1. Ti₂TaAl₂C₂ (space group R3̄m, No. 166): r2SCAN formation energy -0.7 eV atom⁻¹